Simulation summary

[optB88-vdW//rev-vdW-DF2] the reaction Rh(C2H4)(Cp)* → Rh(Cp)* + C2H4* on Rh(100) (remark: this method puts whole depositions too far uphill; a bond is so stretched that an adsorbate may be little more than its pieces; a pose with a barely broken bond is lower): reaction energy (each species adsorbed separately) = 0.10 eV
[DD-r2SCAN] rhombohedral LaAlO3 (R-3c), Ca on La's site, net spin 2 μB at charge +1 and 1 μB at charge 0: mass-weighted displacement ΔQ between the charge states (+1/0) = 2.52 amu^½ Å, largest displacement of an atom between the charge states (+1/0) = 0.18 Å
[r2SCAN+rVV10] Pca2₁ Hf0.5Zr0.5O2 with an uncompensated oxygen-vacancy concentration of 3.12% of the O sublattice, (111)-oriented film at 0% biaxial strain, single Hf16Zr16O62 special quasirandom structure, lowest unconstrained polarization-switching path found for 32 formula units (remark: not checked against measurements; a path that begins at a vacancy wasn't tried): switching barrier = 53.8 meV per formula unit
[r2SCAN meta-GGA] BAs (F-43m), P on B's site at the As core of the 30° Shockley partial, Burgers vector 1/6⟨112⟩, line along ⟨110⟩, glide plane (111), core structure: glide set, with its core atoms paired along the line, one defect per 13.5 Å of line (remark: this method missed its lab check in Si): binding energy to the dislocation (positive if they attract, charge +1) = 1.04 eV, binding energy to the dislocation (positive if they attract, charge 0) = 1.85 eV
[HSE06 hybrid DFT] AlN, zirconium–zinc defect pair (Zr_Al–Zn_Al), charge -1, spin 1/2, about Cs symmetry, nucleus: Zr with 5 N at 1.99 to 2.70 Å, part of the defect and with the most spin: net spin on the atom (in its Voronoi cell) = 0.628 electrons, net s spin on the atom (in its PAW sphere) = 0.043 electrons, net p spin on the atom (in its PAW sphere) = -0.003 electrons, net d spin on the atom (in its PAW sphere) = 0.436 electrons, net f spin on the atom (in its PAW sphere) = 0.001 electrons
[r2SCAN meta-GGA] Mo_i in a-SiCN:H ([H] = 21 at.%), net charge +1, mean of the cells (remark: the glass is a bond-switching model; an electronic state is unsure; charge or spin leaves the guest in some cells): Bader charge of Mo (at the transition state of migration) = 0.96 e, net spin moment (at the transition state of migration) = 3 μB, distance from Mo to its nearest atom (at the transition state of migration) = 1.77 Å, strain energy of the glass (at the transition state of migration) = 1.99 eV
[G0W0@ωB97X-D3(BJ)//ωB97X-D3(BJ)] gaseous Al(CF3)2, name: bis(trifluoromethyl)aluminium (remark: not checked against measurements): binding energy of occupied level 13 (counted from the highest, with levels of like energy grouped) = 37.9 eV, binding energy of occupied level 14 (counted from the highest, with levels of like energy grouped) = 40.4 eV
[r2SCAN meta-GGA] amorphous oxide of In and Zn in the atomic ratio 1:5, Zn atom (bonded to 3 O; 3.05 Å from the defect) at an O vacancy (charge 0; the missing O was bonded to 1 In and 3 Zn; nearest metals Zn at 1.7 Å, Zn at 1.9 Å, Zn at 2.0 Å, In at 2.6 Å and Zn at 3.1 Å) (remark: such values missed their lab check; a learned potential made the glass; it may ionize in a larger cell): quadrupole coupling C_Q of ⁶⁷Zn = 49.7 MHz, field-gradient asymmetry η = 0.78
[PBEsol on HSE06 geometries] β-Ga2O3, tungsten substituting for gallium (W_Ga), charge 0, spin 3/2, on the Ga site with 6 O at a mean 2.00 Å, about Cs symmetry, nucleus: Ga with 4 O at 1.83 to 1.87 Å, 3.43 Å from the atom with the most spin, mean of 2 alike: quadrupole coupling eQVzz/h of ⁶⁹Ga = 15.6 MHz, net spin on the atom (in its Voronoi cell) = 0.005 electrons
[r2SCAN meta-GGA] amorphous In-Ga oxide (In:Ga = 2:1), In atom (bonded to 5 O; 3.17 Å from the defect) at an O vacancy (charge 0; the missing O was bonded to 2 In and 1 Ga; nearest metals Ga at 1.5 Å, In at 1.9 Å, In at 2.4 Å, In at 3.2 Å and Ga at 3.3 Å) (remark: such values missed their lab check, which had only other elements; a learned potential made the glass): quadrupole coupling C_Q of ¹¹⁵In = 184 MHz, field-gradient asymmetry η = 0.09
[r2SCAN+rVV10] one C atom on free-standing monolayer 1H-WS2 with two S vacancies, one in each face and as close as they can be, at the maximum of the minimum-energy path through the sheet (remark: bonds of the sheet break open): calculated gap between the filled and empty levels at Γ (in a periodic sheet of 79 atoms) = 1.11 eV
[DD-PBE0 on r2SCAN geometries] single interstitial Ta atom in a-Si3N4, charge state +3, E_F at midgap, averaged over the lowest-energy site of each cell (remark: not checked against measurements; a learned potential made the glass; the guest binds to a flaw of the glass in some cells): solution energy (against a free Ta atom) = -4.88 eV
[PBEsol on HSE06 geometries] Ge, gallium–vacancy pair (Vac_Ge–Ga_Ge), experimental lattice parameters, q = -2, S = 1/2, approximately Cs symmetry (remark: probably depends on the cell's size; sensitive to the k-mesh): net spin on all the Ga atoms = 0.01 electrons, net spin on all the Ge atoms = 0.99 electrons
[r2SCAN on HSE06 geometries] 4H-SiC, beryllium substituting for silicon (Be_Si), 4H polytype, charge 0, spin 1, on the hexagonal site of Si, about Cs symmetry, nucleus: C with 3 Si at 1.87 Å and 1 Be at 2.07 Å, with the most spin, mean of 2 alike: net spin on the atom (in its Voronoi cell) = 0.379 electrons
[DFT (PBEsol)] hydroxyl-terminated monoclinic HfO2(-111) with 2.3 terminal and 2.3 bridged OH per nm², band of the antisymmetric C-F stretch of CF bonded to C and two F (the lower in wavenumber of 2 such; one mode per cell) at the reacting site after the step OH* + CF3COOH → O2CCF3* + H2O, 1.3 nm² surface cell (remark: not checked against measurements; the product may have lower forms): infrared intensity (per cell, field normal to the surface) = 6.9 km/mol
[r2SCAN-D4//ωB97X-D3(BJ)] gas-phase abstraction ScCp2Cl + CH3 → ScCp2 + CH3Cl (remark: the same calculation in ωB97M-V missed its lab check on transition metals' reaction enthalpies): reaction enthalpy at 298 K = 153.2 kJ/mol
[HSE06 hybrid DFT] ordered Mg0.125Zn0.875Se (F-43m), silver substituting for magnesium (Ag_Mg), alloy with ordered site occupancies (remark: a lower state may be missing): emission width at 300 K (electron capture at charge 0) = 0.23 eV
[r2SCAN+rVV10] non-crystalline Na2Si2O5, one He atom, lowest-energy site in one cell, centered 2.67 Å from the nearest atom of the pristine glass, shortest contact He–Na 2.67 Å (remark: not checked against measurements; a learned potential made the glass): solution energy (from the free gas, negative if bound) = -0.02 eV, zero-point correction to the solution energy = 0.02 eV
[r2SCAN meta-GGA] amorphous oxide of Ga and Zn in the atomic ratio 1:2, O atom (neighbours Ga at 1.83 Å (which has 4 O), Zn at 1.95 Å (4 O), Zn at 1.96 Å (4 O), Zn at 2.38 Å (4 O); 2.55 Å from the defect) at interstitial H (charge -1; as H on metal; nearest metals Zn at 1.7 Å, Zn at 1.8 Å, Zn at 1.9 Å, Zn at 2.6 Å and Zn at 3.3 Å) (remark: such values missed their lab check; a learned potential made the glass; usually not the lowest form at this charge): quadrupole coupling C_Q of ¹⁷O = -3.80 MHz, field-gradient asymmetry η = 0.53
[harmonic transition-state theory on optB88-vdW//rev-vdW-DF2] loss of one H from adsorbed AlH3(N(CH3)3) to adsorbed AlH2(N(CH3)3) plus adsorbed H on the Mo(110) surface precovered with 8.0 Cl per nm², supercell area of 1.12 nm² (remark: the same calculation in rev-vdW-DF2 missed its lab check on clean surfaces' barriers; the barrier may be too high, as the path starts above the reactants' lowest state; the saddle has no imaginary mode on a rigid slab; the layer rearranges into a higher form than its reference, and a lower one may exist; may be too fast, as any rise to the separated fragments isn't counted): log10 of the reaction probability per collision from the gas (300 °C, if the layer doesn't block it) = 0.0
[LAK ΔSCF on r2SCAN geometries] amorphous multicomponent oxide with In, Ga and Zn cations in a mole ratio of 3:2:1, O atom (of those within 4 Å) whose 1s level changes most at an O vacancy holding one H (charge -1; with two electrons trapped on metals) (remark: not checked against measurements; a learned potential made the glass; without the cell's charged background, about 0.2 eV higher per unit of positive charge; most sites may ionize in a larger cell; some sites include a lasting rearrangement of the glass; most sites are probably less stable than at charge +1): core-level O 1s binding-energy shift (relative to its element's mean in the defect-free film, mean over 32 sites) = -0.33 eV, core-level O 1s binding-energy shift (relative to its element's mean in the defect-free film, lowest of 32 sites) = -1.06 eV, core-level O 1s binding-energy shift (relative to its element's mean in the defect-free film, highest of 32 sites) = 0.76 eV, core-level O 1s binding-energy shift (relative to its element's mean in the defect-free film, mean over the 8 sites where it's bonded to 2 In and 1 Ga) = -0.41 eV, core-level O 1s binding-energy shift (relative to its element's mean in the defect-free film, mean over the 3 sites where it's bonded to 2 In, 1 Ga and 1 Zn) = 0.09 eV, core-level O 1s binding-energy shift (relative to its element's mean in the defect-free film, mean over the 4 sites where it's bonded to 3 In) = -0.90 eV
[rev-vdW-DF2] surface-hydroxylated α-Al2O3(0001) with bridge-bonded OH at an areal density of 15.3 nm⁻², band of the rock of CH2 bonded to C and Si (mixed with the Si-C stretch of CH2 bonded to C and Si; the lower in wavenumber of 2 such; one mode per cell) at the reacting site after the step O-H* + Si(nPr)Cl3 → O-Si(nPr)Cl2* + HCl, 1.4 nm² surface cell (remark: not checked against measurements; the product may have lower forms): infrared intensity (per cell, field normal to the surface) = 18 km/mol
[DFT (PBEsol)] α-cristobalite SiO2(101) with a single-silanol density of 4.9 nm⁻², band of the Si-O stretch of OH bonded to Si (mixed with the bend of OH bonded to Si; motion of the slab's own bonds; 5 modes per cell) at the reacting site before the step O-SiMe3* + HfCl4 → O-HfCl3* + SiMe3Cl (earlier: SiMe3(NMe2) binds at O-H and loses NMe2 as HNMe2), 1.6 nm² surface cell: mean length of the stretching bonds = 1.640 Å
[HSE06 on r2SCAN geometries] an extra Ni atom in amorphous Ta3N5, charge +2, mean over cells (remark: not checked against measurements; a learned potential made the glass; a lower path may be missing): barrier to migrate 10 Å from its lowest site = 2.63 eV